When an isolated slab with 6 metal-atom layers built from bulk P21/c ZrO2 in the (001) orientation (2×1 cell, bare faces, 1 tantalum in place of zirconium and 1 nitrogen in place of oxygen per 54 Å² cell, dopants in the first cation layer from the surface) is calculated with LDA on r²SCAN+rVV10 geometries (remark: not checked against measurements), the Ta solution energy with monoclinic TaON as source and monoclinic ZrO2 as sink is -0.026 eV per Ta and the vacuum-level offset of the doped film minus that of the undoped film (dopant-side face relative to the opposite face) is -0.25 eV.